initially clean GaAs(110) with 4.4 adsorbed HF molecules per nm², removal of one surface atom as AsF3(g), cell area 1.35 nm² / r2SCAN+rVV10 (remark: not checked against measurements; an upper bound) / removal energy (at the easiest site found, with any ligands taken from the surface): 5.14 eV
Ni3In2S2 in R-3m, r2SCAN structure / r2SCAN + Boltzmann transport with a constant mean free path (remark: this method missed its lab check; the bands' parts of the mean Hall coefficient nearly cancel, so unequal scattering could change even its sign; so anisotropic that a polycrystal's value can lie far from the mean) / ordinary weak-field Hall coefficient at 295 K (negative if electron-like) (field along a): -1.92 ×10⁻¹⁰ m³/C / ordinary weak-field Hall coefficient at 295 K (negative if electron-like) (field along c): 3.01 ×10⁻¹⁰ m³/C / ordinary weak-field Hall coefficient at 295 K (negative if electron-like) (averaged over directions): -0.275 ×10⁻¹⁰ m³/C
α-cristobalite SiO2(101) slab terminated by 4.9 single Si–OH groups per nm² of surface, etch step (*O)2Si(OH)2 + H2O(g) + NH3(g) → (*O)Si(OH)3 + *OH + NH3(g) (H2O breaking the Si-O back bond, with NH3 as the proton's relay; once the site has reacted with 1 H2O), in-plane cell area of 1.63 nm² / r2SCAN+rVV10 / length of the new Si-O bond in the product: 1.64 Å / length of the new O-H bond in the product: 0.96 Å
InGaZnO4 quenched into the amorphous state at 3 K ps⁻¹, O vacancy holding one H (charge 0; as H on metal; the missing O was bonded to 2 In, 1 Ga and 1 Zn; nearest metals Zn at 1.9 Å, Ga at 1.9 Å, In at 2.0 Å, In at 2.4 Å and Zn at 3.2 Å) / HSE06 on r2SCAN geometries (remark: not checked against measurements; a learned potential made the glass; it may ionize in a larger cell; this form is never the stable one in HSE06) / standard deviation of the whole ESR pattern from In, Ga and H hyperfine splittings: 175.8 mT / standard deviation of the whole ESR pattern from In, Ga and H hyperfine splittings (without the nucleus that adds most): 51.9 mT / participation ratio of the spin (as a share of a cell of about 170 atoms): 0.048
m-HfO2(-111) surface with mixed hydroxylation, 2.3 bridging and 2.3 terminal OH per nm², reaction Mo(CO)6 → Mo(CO)5* + CO (neutral ligand's displacement), surface supercell of 1.31 nm² / transition-state theory on ωB97M-V//r2SCAN+rVV10 (remark: not checked against measurements; a more strongly bound state lies off this path; the barrier may be largely the molecule's release from another site) / log10 of the rate constant of crossing the barrier in s⁻¹ (from the adsorbed state, 100 °C): -3.6 / log10 of the rate constant of crossing the barrier in s⁻¹ (from the adsorbed state, 200 °C): -0.1 / log10 of the rate constant of crossing the barrier in s⁻¹ (from the adsorbed state, 300 °C): 2.1 / log10 of the rate constant of crossing the barrier in s⁻¹ (from the adsorbed state, 400 °C): 3.7
C2H4* → CH2CH* + H* on Mo(110) precovered with 8.0 O/nm², A = 1.12 nm² / harmonic transition-state theory on r2SCAN+rVV10//rev-vdW-DF2 (remark: the same calculation in rev-vdW-DF2 missed its lab check on clean surfaces' barriers; the layer rearranges into a higher form than its reference, and a lower one may exist) / log10 of the forward rate constant in s⁻¹ (200 °C): 6.3 / log10 of the forward rate constant in s⁻¹ (300 °C): 7.5 / log10 of the forward rate constant in s⁻¹ (400 °C): 8.3 / log10 of the backward rate constant in s⁻¹ (300 °C, per site at unit coverages): 7.2
gas-phase dissociative ionization e⁻ + Mg(iPr-amd)2 → Mg(iPr-amd)⁺ + iPr-amd + 2 e⁻, iPr-amd: N,N'-diisopropylacetamidinato / B2GP-PLYP-D3(BJ)//ωB97X-D3(BJ) (remark: not checked against measurements) / thermochemical threshold energy at 0 K: 10.39 eV
amorphous In-Ga-Zn oxide (In:Ga:Zn = 3:1:2), Zn atom (bonded to 4 O; to 5 O without the defect; 2.64 Å from the defect) at interstitial H (charge -1; as H on metal; nearest metals In at 1.8 Å, In at 2.1 Å, Zn at 2.6 Å, Ga at 3.1 Å and In at 3.2 Å) / r2SCAN (remark: not checked against measurements; a learned potential made the glass; usually not the lowest form at this charge; without the cell's charged background, about 0.2 eV higher per unit of positive charge; with the core hole its sign may differ) / initial-state Zn 1s binding-energy shift (relative to its element's mean in the defect-free film): 0.32 eV / initial-state Zn 1s binding-energy shift (relative to the same atom without the defect): 0.48 eV
Al2O3 with an amorphous structure, reaction Al-O + NH3 → Al-NH2 + H-O of one molecule with one Al-O bond, for a single typical 1.91 Å bond, target Al 5-fold coordinated by O, leaving O 4-fold by Al at 91°, 92° and 156° to the bond / r2SCAN+rVV10 (remark: a learned potential made the glass; other bonds change too; the starting state may be no true minimum) / zero-point correction to the energy of the molecule beside the bond before it reacts (relative to the free gas and the empty glass): 0.19 eV
c-boron nitride, Na_{B} center, defect charge +1, spin moment 3 μB, concentration 1·10²⁰ cm⁻³, RTA solution at T = 300 K, neglecting scattering by free electrons and holes / PBEsol (partly with r2SCAN force constants) + T-matrix and Boltzmann transport (remark: the same calculation in r2SCAN missed its lab check on dopants that give free carriers; the defect's scattering is probably a little low; leaves out scattering by the defect's spin or reorientation; from a small supercell, whose images affect the defect strongly) / phonon frequency (below which 50% of the heat is carried): 11 THz / phonon mean free path (below which 50% of the heat is carried): 110 nm
process e⁻ + Co(NH2)2 → Co(NH2) + NH2⁻ (dissociative attachment, gas phase) / ωB97M-V//ωB97X-D3(BJ) (remark: not checked against measurements; spin-contaminated) / thermochemical threshold energy at 0 K: 2.79 eV
Cl-terminated Si(001)-(2×1) under +1.5% in-plane strain, reaction H2(g) + Cl* → H* + HCl(g) (exchange with a surface group; the two bonds swap partners) at a surface Si atom, surface supercell of 2.44 nm² / transition-state theory on ωB97M-V//r2SCAN+rVV10 (remark: not checked against measurements) / log10 of the rate of crossing the barrier in s⁻¹ (from the gas at 1 Torr, per free site, 400 °C): -10.8 / log10 of the rate of crossing the barrier in s⁻¹ (from the gas at 1 Torr, per free site, 600 °C): -7.3 / log10 of the rate of crossing the barrier in s⁻¹ (from the gas at 1 Torr, per free site, 800 °C): -5.2 / log10 of the rate of crossing the barrier in s⁻¹ (from the gas at 1 Torr, per free site, 1000 °C): -3.6
CH3CNCH2 adsorbed on the Al/Ir termination of IrAl(110) / r2SCAN+rVV10//rev-vdW-DF2 (remark: the same calculation in rev-vdW-DF2 missed its lab check) / formation energy (against CH4(g), NH3(g) and H2(g)): 3.46 eV
bare NiAl(110), Cl atom (bonded to Ni and 2 Al of the surface; one of 2 alike) of reacted Cl2 (split into 2 × Cl (on Al and Ni)), coverage 1.08 per nm² / r2SCAN on r2SCAN+rVV10 geometries (remark: other products may be lower) / Bader charge of Cl (ground state): -0.77 e / Bader charge of Cl (with the core hole, counting its charge): -0.15 e / adsorbate's gain of Bader electrons with the core hole (which overstates the charge transfer): 0.41
4H-carborundum in P6_3mc, Ti_{Si}–v_{C}, 4H polytype, charge -1, spin 1/2, on the hexagonal site of C and the quasi-cubic site of Si, about Cs symmetry, nucleus: Si with 4 C at 1.88 to 1.89 Å, 5.18 Å from the atom with the most spin, mean of 2 alike / r2SCAN on HSE06 geometries (remark: the isotropic part lacks core polarization) / isotropic ²⁹Si hyperfine coupling a: -31.5 MHz / axial ²⁹Si hyperfine coupling b (A∥ = a + 2b): -3.34 MHz
a-InGaZnO (In:Ga:Zn = 1:1:2), O atom (bonded to 2 In and 2 Zn; 3.09 Å from the defect) at an O vacancy (charge 0; the missing O was bonded to 1 In and 3 Zn; nearest metals In at 1.6 Å, Zn at 1.8 Å, Zn at 2.3 Å, Zn at 2.4 Å and Ga at 3.6 Å) / LAK on r2SCAN geometries (remark: such values missed their lab check; a learned potential made the glass) / quadrupole coupling C_Q of ¹⁷O: -2.74 MHz
CHCC on the (0001) surface of ruthenium / rev-vdW-DF2 / net Bader charge on the adsorbate: -0.84 e / work function change on adsorption (one adsorbate per 1.02 nm²): -0.23 eV / highest harmonic wavenumber of the adsorbate: 3044 cm-1
V_Si defect in the near-interface region of SiO2-on-Si0.75Ge0.25(001) with Si0.75Ge0.25 pseudomorphically strained to Si, 2.0 Å into the Si0.75Ge0.25 from interface 2, at a site bonded to 4 Si, Fermi level at the VBM of Si0.75Ge0.25, against Si / HISS (remark: one site in one model; the defect moves or rebonds away from this site; includes a wider rearrangement of the stack; not converged with the cell's size; not checked against measurements) / formation energy (charge 0): 2.54 eV / formation energy (charge -1): 4.10 eV / formation energy (charge -2): 5.64 eV
gas-phase reaction InH2(tBu) → InH + isobutane / transition-state theory on ωB97M(2)//ωB97M-V (remark: not checked against measurements) / log10 of the high-pressure rate constant in s⁻¹ (200 °C): -9.6 / log10 of the high-pressure rate constant in s⁻¹ (300 °C): -5.5 / log10 of the high-pressure rate constant in s⁻¹ (400 °C): -2.6
SF6 adsorbate on a clean InP(110) substrate, molecular adsorption, coverage 0.68 nm⁻² / r2SCAN+rVV10 (remark: at best metastable, as a reacted form is lower in r2SCAN+rVV10) / net Bader charge on the adsorbate: -0.05 e / vacuum level shift on adsorption: -0.16 eV
coherent epitaxial Re film on Mo(100) / r2SCAN+rVV10 (remark: this method missed its lab check on wetting; the slab's magnetism may be an artefact) / energy per atom to add monolayer 1 from the unstrained bulk metal (negative if it wets): 0.10 eV / energy per atom to add monolayer 2 from the unstrained bulk metal: 0.20 eV / energy per atom to add monolayer 3 from the unstrained bulk metal: 0.29 eV / change in surface energy from the first monolayer, against the bulk metal: 0.16 J/m² / binding energy per atom of the first monolayer against free atoms (positive if bound): 7.86 eV / energy per atom to bury the first monolayer under the substrate's top layer: -0.14 eV
N on O's site in amorphous In-Ga-Zn oxide (In:Ga:Zn = 2:1:3), at an O site originally bonded to Zn at 1.88 Å, Zn at 1.92 Å, In at 2.04 Å / HSE06 (remark: a learned potential made the glass; not checked against measurements, and a related check on crystals missed; a single hole may be bound too weakly; one site in one model; includes a lasting rearrangement of the glass) / effective correlation energy U: -0.33 eV
nonpolar layered hexagonal GaN in which the layers are held flat, magnesium substitutes for 12.5% of the cations and 4.17% of the nitrogen sites are left empty to compensate, zero stress, one Ga42Mg6N46 special quasirandom structure (SQS) / HSE06 on r2SCAN+rVV10 geometries (remark: this method missed its lab check) / calculated band gap (counting any defect levels): 0.92 eV
OH-terminated amorphous Ta2O5 (4.7 OH nm⁻²), MoCl5 adsorbed on a full inhibitor layer of (dimethylamino)trimethylsilane (bound by SiMe3(NMe2) + H* → SiC3H9* + C2H7N; 3.9 per nm²), supercell area of 1.27 nm² / transition-state theory on r2SCAN+rVV10 (remark: not checked against measurements; one patch of a glass that a learned potential made; the slab has a lower form; with estimated vibrations) / log10 of the rate constant of molecular desorption in s⁻¹ (250 °C): 12.9
CH3C adsorbed on Co/Si-terminated CoSi2(110), A = 1.21 nm² / optB88-vdW//rev-vdW-DF2 (remark: not checked against measurements; the surface itself rearranges; lies above a mixture of thinner and denser layers in rev-vdW-DF2) / mean formation energy per adsorbate (9.1 per nm², against CH4(g) and H2(g)): 2.09 eV
free pair of neutral vanadium and xenon atoms, lowest-energy spin-unrestricted solution found / scalar-relativistic r2SCAN / expectation value of S² (2.2 Å apart): 8.76 / expectation value of S² (2.4 Å apart): 8.75 / expectation value of S² (2.6 Å apart): 8.75 / expectation value of S² (2.8 Å apart): 8.75 / expectation value of S² (3 Å apart): 8.75
O at the metal/ceramic-type coincidence boundary joining Ir(111) to the Si-terminated (111) face of 3C-SiC, on the highest-compression Ir site, 1 solute per 0.77 nm², 4:3 surface-cell ratio, 30° in-plane rotation, SiC under 1.9% and 1.9% strain / r2SCAN (remark: not checked against measurements; an idealized interface, with no sites tried inside the SiC; the solute relaxes over 1 Å off that site) / segregation energy from a substitutional site in bulk Ir (negative if bound): -0.26 eV
amorphous Si3N4 with 4.3×10¹⁴ cm⁻² NH2 and 4.3×10¹⁴ cm⁻² NH, reaction NH2* + butanal → N=C4H8* + H2O, in-plane cell area 1.16 nm², pressure of the gas 10 Pa / transition-state theory on ωB97M-V//r2SCAN+rVV10 (remark: r2SCAN+rVV10 missed its lab check on sticking probabilities; its edge-sharing tetrahedra may be unusually reactive; one patch of a glass that a learned potential made; the slab has a lower form; with estimated vibrations) / log10 of the rate constant of the reaction from the adsorbed state in s⁻¹ (250 °C): -4.8
single W-for-Ti substitution 0.2 Å under the mixed Si–Ti termination of Ti5Si3(0001) / r2SCAN+rVV10 on rescaled rev-vdW-DF2 geometries (remark: the same calculation in rev-vdW-DF2 missed its lab check on pure metals; the slab may have a lower magnetic state) / substitution energy (W taken from solid W, Ti returned to solid Ti): 1.07 eV / segregation energy (from the like site 5.1 Å deep, negative if this site is favored): -0.05 eV
wurtzite gallium mononitride in P6_3mc, Sc_{Ga}–v_{N}, total magnetic moment 0 μB for q = +1 and 1 μB for q = 0 / r2SCAN (remark: this method missed its lab check) / transition level above valence band (+1/0): 2.05 eV / transition level below conduction band (+1/0): 0.31 eV
bare Mo(110) versus amorphous Si3N4 with 4.3 NH2 and 4.3 NH per nm², initial uptake of bis(cyclopentadienyl)dihydridomolybdenum after the inhibitor bis(dimethylamino)dimethylsilane (100 Pa; a full layer wherever it stays), 10 Pa precursor partial pressure / transition-state theory on rev-vdW-DF2//r2SCAN+rVV10 (no better than guessing on published processes) (remark: this method missed its lab check on sticking probabilities; first steps on ideal surfaces, not a film's selectivity; one patch of a glass that a learned potential made; the slab has a lower form; this approach missed its lab check on selectivity; uptake on Mo(110) is rough) / log10 of the uptake rate on Mo(110) over that on Si3N4 (150 °C): 5.2 / log10 of the uptake rate on Mo(110) over that on Si3N4 (250 °C): 4.3 / log10 of the uptake rate on Mo(110) over that on Si3N4 (350 °C): 3.7
wurtzite AlN with substitutional Be (4.17% of cations) and substitutional O (4.17% of anions), zero stress, one Al46Be2N46O2 special quasirandom structure (SQS) / LDA (remark: the same calculation in r2SCAN+rVV10 missed its lab check) / electromechanical coupling kt²: 8.4 %